Calculated properties

gas-phase reaction WCl5(NEt2) → WCl5 + NEt2 / a collision-limit estimate on ωB97M(2)//PBE0-D3(BJ) (remark: not checked against measurements; spin-orbit coupling is treated only roughly) / log10 of an upper bound on the high-pressure rate constant in s⁻¹ at 200 °C: -4.2 / log10 of an upper bound on the high-pressure rate constant in s⁻¹ at 300 °C: 0.0 / log10 of an upper bound on the high-pressure rate constant in s⁻¹ at 400 °C: 2.9
the gas-phase reaction Ir(Me-amd)(chd) → Ir(chd) + Me-amd, Me-amd: N,N'-dimethylacetamidinato, chd: 1,3-cyclohexadiene / a collision-limit estimate on ωB97M(2)//PBE0-D3(BJ) (remark: not checked against measurements) / log10 of an upper bound on the high-pressure rate constant in s⁻¹ at 200 °C: -34.5 / log10 of an upper bound on the high-pressure rate constant in s⁻¹ at 300 °C: -24.9 / log10 of an upper bound on the high-pressure rate constant in s⁻¹ at 400 °C: -18.1
gas-phase reaction ZnMe(nBu) → ZnMe + nBu / a collision-limit estimate on CCSD(T)//PBE0-D3(BJ) (remark: not checked against measurements) / log10 of an upper bound on the high-pressure rate constant in s⁻¹ at 200 °C: -14.9 / log10 of an upper bound on the high-pressure rate constant in s⁻¹ at 300 °C: -9.1 / log10 of an upper bound on the high-pressure rate constant in s⁻¹ at 400 °C: -5.0
gas-phase reaction GaF3(NHMe2) → GaF3 + HNMe2 / a collision-limit estimate on ωB97M-V//PBE0-D3(BJ) (remark: not checked against measurements) / log10 of an upper bound on the high-pressure rate constant in s⁻¹ at 200 °C: -1.3 / log10 of an upper bound on the high-pressure rate constant in s⁻¹ at 300 °C: 2.1 / log10 of an upper bound on the high-pressure rate constant in s⁻¹ at 400 °C: 4.4
the gas-phase reaction [PbBr2]2 → 2 PbBr2 / a collision-limit estimate on ωB97M-V//PBE0-D3(BJ) (remark: not checked against measurements) / log10 of an upper bound on the high-pressure rate constant in s⁻¹ at 200 °C: 5.4 / log10 of an upper bound on the high-pressure rate constant in s⁻¹ at 300 °C: 7.8 / log10 of an upper bound on the high-pressure rate constant in s⁻¹ at 400 °C: 9.5
gas-phase reaction LaCp3(CO) → LaCp3 + CO / a collision-limit estimate on PBE0-D3(BJ) (remark: not checked against measurements; at the collision or kT/h limit) / log10 of an upper bound on the high-pressure rate constant in s⁻¹ at 300 °C: 13.1
gas-phase reaction SnMe3(OSiH3) → SnMe3 + OSiH3 / a collision-limit estimate on PBE0-D3(BJ) (remark: not checked against measurements) / log10 of an upper bound on the high-pressure rate constant in s⁻¹ at 200 °C: -27.2 / log10 of an upper bound on the high-pressure rate constant in s⁻¹ at 300 °C: -19.3 / log10 of an upper bound on the high-pressure rate constant in s⁻¹ at 400 °C: -13.7
gas-phase reaction V(OH)4 → V(OH)3 + OH / a collision-limit estimate on PBE0-D3(BJ) (remark: not checked against measurements) / log10 of an upper bound on the high-pressure rate constant in s⁻¹ at 200 °C: -21.9 / log10 of an upper bound on the high-pressure rate constant in s⁻¹ at 300 °C: -14.7 / log10 of an upper bound on the high-pressure rate constant in s⁻¹ at 400 °C: -9.7
gas-phase reaction PCl2(NEtMe) → PCl2 + NEtMe / a collision-limit estimate on PBE0-D3(BJ) (remark: not checked against measurements) / log10 of an upper bound on the high-pressure rate constant in s⁻¹ at 200 °C: -12.0 / log10 of an upper bound on the high-pressure rate constant in s⁻¹ at 300 °C: -6.5 / log10 of an upper bound on the high-pressure rate constant in s⁻¹ at 400 °C: -2.6
gas-phase reaction PbCl3 → PbCl2 + Cl / a collision-limit estimate on PBE0-D3(BJ) (remark: not checked against measurements) / log10 of an upper bound on the high-pressure rate constant in s⁻¹ at 200 °C: 3.4 / log10 of an upper bound on the high-pressure rate constant in s⁻¹ at 300 °C: 5.7 / log10 of an upper bound on the high-pressure rate constant in s⁻¹ at 400 °C: 7.2
gas-phase reaction VHCl3 → VCl3 + H / a collision-limit estimate on ωB97M-V//PBE0-D3(BJ) (remark: not checked against measurements; unsure, as CCSD(T) disagrees) / log10 of an upper bound on the high-pressure rate constant in s⁻¹ at 200 °C: -2.0 / log10 of an upper bound on the high-pressure rate constant in s⁻¹ at 300 °C: 1.1 / log10 of an upper bound on the high-pressure rate constant in s⁻¹ at 400 °C: 3.3
gas-phase reaction Ba(tfac)2 → Ba(tfac) + tfac, tfac: trifluoroacetylacetonato / a collision-limit estimate on ωB97M-V//PBE0-D3(BJ) (remark: not checked against measurements) / log10 of an upper bound on the high-pressure rate constant in s⁻¹ at 200 °C: -35.2 / log10 of an upper bound on the high-pressure rate constant in s⁻¹ at 300 °C: -25.5 / log10 of an upper bound on the high-pressure rate constant in s⁻¹ at 400 °C: -18.7
the gas-phase reaction ZrF4(OMe2) → ZrF4 + Me2O / a collision-limit estimate on PBE0-D3(BJ) (remark: not checked against measurements) / log10 of an upper bound on the high-pressure rate constant in s⁻¹ at 200 °C: 9.2 / log10 of an upper bound on the high-pressure rate constant in s⁻¹ at 300 °C: 10.6 / log10 of an upper bound on the high-pressure rate constant in s⁻¹ at 400 °C: 11.6
gas-phase reaction MoO2Cl2(OH2) → MoO2Cl2 + H2O / a collision-limit estimate on ωB97M(2)//PBE0-D3(BJ) (remark: not checked against measurements) / log10 of an upper bound on the high-pressure rate constant in s⁻¹ at 200 °C: 12.8
the gas-phase reaction ScCl2(OSiMe3) → ScCl2 + OSiMe3 / a collision-limit estimate on CCSD(T)//PBE0-D3(BJ) (remark: not checked against measurements) / log10 of an upper bound on the high-pressure rate constant in s⁻¹ at 200 °C: -45.2 / log10 of an upper bound on the high-pressure rate constant in s⁻¹ at 300 °C: -34.0 / log10 of an upper bound on the high-pressure rate constant in s⁻¹ at 400 °C: -26.1
gas-phase reaction Nb(NtBu)(OEt)3 → Nb(NtBu)(OEt)2 + OEt / a collision-limit estimate on r2SCAN-D4//PBE0-D3(BJ) (remark: not checked against measurements) / log10 of an upper bound on the high-pressure rate constant in s⁻¹ at 200 °C: -26.5 / log10 of an upper bound on the high-pressure rate constant in s⁻¹ at 300 °C: -18.2 / log10 of an upper bound on the high-pressure rate constant in s⁻¹ at 400 °C: -12.4
gas-phase reaction AuMe(OH2) → AuMe + H2O / a collision-limit estimate on ωB97M-V//PBE0-D3(BJ) (remark: not checked against measurements) / log10 of an upper bound on the high-pressure rate constant in s⁻¹ at 200 °C: 8.4 / log10 of an upper bound on the high-pressure rate constant in s⁻¹ at 300 °C: 9.7 / log10 of an upper bound on the high-pressure rate constant in s⁻¹ at 400 °C: 10.6
gas-phase reaction SiMe3(OPh) → SiMe3 + OPh / a collision-limit estimate on ωB97M(2)//PBE0-D3(BJ) (remark: not checked against measurements) / log10 of an upper bound on the high-pressure rate constant in s⁻¹ at 200 °C: -27.9 / log10 of an upper bound on the high-pressure rate constant in s⁻¹ at 300 °C: -19.6 / log10 of an upper bound on the high-pressure rate constant in s⁻¹ at 400 °C: -13.7
gas-phase reaction Hf(CH2Ph)Cl3 → HfCl3 + CH2Ph / a collision-limit estimate on ωB97M(2)//PBE0-D3(BJ) (remark: not checked against measurements) / log10 of an upper bound on the high-pressure rate constant in s⁻¹ at 200 °C: -13.3 / log10 of an upper bound on the high-pressure rate constant in s⁻¹ at 300 °C: -7.6 / log10 of an upper bound on the high-pressure rate constant in s⁻¹ at 400 °C: -3.6
the gas-phase reaction NbOI3 → NbOI2 + I / a collision-limit estimate on r2SCAN-D4//PBE0-D3(BJ) (remark: not checked against measurements) / log10 of an upper bound on the high-pressure rate constant in s⁻¹ at 200 °C: -15.8 / log10 of an upper bound on the high-pressure rate constant in s⁻¹ at 300 °C: -10.0 / log10 of an upper bound on the high-pressure rate constant in s⁻¹ at 400 °C: -5.9
gas-phase reaction [Ti(OiPr)4]2 → 2 Ti(OiPr)4 / a collision-limit estimate on r2SCAN-D4//PBE0-D3(BJ) (remark: not checked against measurements; at the collision or kT/h limit) / log10 of an upper bound on the high-pressure rate constant in s⁻¹ at 200 °C: 13.0
gas-phase reaction Ti(CH2tBu)(NMe2)3 → Ti(NMe2)3 + CH2tBu / a collision-limit estimate on ωB97M-V//PBE0-D3(BJ) (remark: not checked against measurements) / log10 of an upper bound on the high-pressure rate constant in s⁻¹ at 200 °C: -6.9 / log10 of an upper bound on the high-pressure rate constant in s⁻¹ at 300 °C: -2.1 / log10 of an upper bound on the high-pressure rate constant in s⁻¹ at 400 °C: 1.2
gas-phase reaction PMe2(tBu) → PMe2 + tBu / a collision-limit estimate on r2SCAN-D4//PBE0-D3(BJ) (remark: not checked against measurements) / log10 of an upper bound on the high-pressure rate constant in s⁻¹ at 200 °C: -5.9 / log10 of an upper bound on the high-pressure rate constant in s⁻¹ at 300 °C: -1.3 / log10 of an upper bound on the high-pressure rate constant in s⁻¹ at 400 °C: 1.9
gas-phase reaction GaMeCl2 → GaMeCl + Cl / a collision-limit estimate on ωB97M(2)//PBE0-D3(BJ) (remark: not checked against measurements) / log10 of an upper bound on the high-pressure rate constant in s⁻¹ at 200 °C: -30.4 / log10 of an upper bound on the high-pressure rate constant in s⁻¹ at 300 °C: -22.2 / log10 of an upper bound on the high-pressure rate constant in s⁻¹ at 400 °C: -16.4
gas-phase reaction ZrBr(NMe2)3 → Zr(NMe2)3 + Br / a collision-limit estimate on PBE0-D3(BJ) (remark: not checked against measurements) / log10 of an upper bound on the high-pressure rate constant in s⁻¹ at 200 °C: -33.5 / log10 of an upper bound on the high-pressure rate constant in s⁻¹ at 300 °C: -24.7 / log10 of an upper bound on the high-pressure rate constant in s⁻¹ at 400 °C: -18.5
the gas-phase reaction RuCl → Ru + Cl / a collision-limit estimate on PBE0-D3(BJ) (remark: not checked against measurements; spin-orbit coupling is treated only roughly) / log10 of an upper bound on the high-pressure rate constant in s⁻¹ at 200 °C: -23.1 / log10 of an upper bound on the high-pressure rate constant in s⁻¹ at 300 °C: -16.4 / log10 of an upper bound on the high-pressure rate constant in s⁻¹ at 400 °C: -11.8
gas-phase reaction Ta(SiH3)F4 → Ta(SiH3)F3 + F / a collision-limit estimate on PBE0-D3(BJ) (remark: not checked against measurements) / log10 of an upper bound on the high-pressure rate constant in s⁻¹ at 200 °C: -44.1 / log10 of an upper bound on the high-pressure rate constant in s⁻¹ at 300 °C: -33.2 / log10 of an upper bound on the high-pressure rate constant in s⁻¹ at 400 °C: -25.6
gas-phase reaction NI → N + I / a collision-limit estimate on ωB97M(2)//PBE0-D3(BJ) (remark: not checked against measurements) / log10 of an upper bound on the high-pressure rate constant in s⁻¹ at 200 °C: -1.6 / log10 of an upper bound on the high-pressure rate constant in s⁻¹ at 300 °C: 1.3 / log10 of an upper bound on the high-pressure rate constant in s⁻¹ at 400 °C: 3.3
the gas-phase reaction [Zn(vinyl)Cl]2 → 2 Zn(vinyl)Cl / a collision-limit estimate on CCSD(T)//PBE0-D3(BJ) (remark: not checked against measurements) / log10 of an upper bound on the high-pressure rate constant in s⁻¹ at 200 °C: 9.8 / log10 of an upper bound on the high-pressure rate constant in s⁻¹ at 300 °C: 11.3 / log10 of an upper bound on the high-pressure rate constant in s⁻¹ at 400 °C: 12.4
gas-phase reaction Co(tfac)2 → Co(tfac) + tfac, tfac: trifluoroacetylacetonato / a collision-limit estimate on PBE0-D3(BJ) (remark: not checked against measurements) / log10 of an upper bound on the high-pressure rate constant in s⁻¹ at 200 °C: -28.7 / log10 of an upper bound on the high-pressure rate constant in s⁻¹ at 300 °C: -20.0 / log10 of an upper bound on the high-pressure rate constant in s⁻¹ at 400 °C: -13.9
the gas-phase reaction HfCl3(OSiH3) → HfCl2(OSiH3) + Cl / a collision-limit estimate on ωB97M(2)//PBE0-D3(BJ) (remark: not checked against measurements) / log10 of an upper bound on the high-pressure rate constant in s⁻¹ at 200 °C: -38.0 / log10 of an upper bound on the high-pressure rate constant in s⁻¹ at 300 °C: -28.2 / log10 of an upper bound on the high-pressure rate constant in s⁻¹ at 400 °C: -21.4
gas-phase reaction Sc(iPr)Cl2 → ScCl2 + iPr / a collision-limit estimate on ωB97M(2)//PBE0-D3(BJ) (remark: not checked against measurements) / log10 of an upper bound on the high-pressure rate constant in s⁻¹ at 200 °C: -10.0 / log10 of an upper bound on the high-pressure rate constant in s⁻¹ at 300 °C: -5.0 / log10 of an upper bound on the high-pressure rate constant in s⁻¹ at 400 °C: -1.4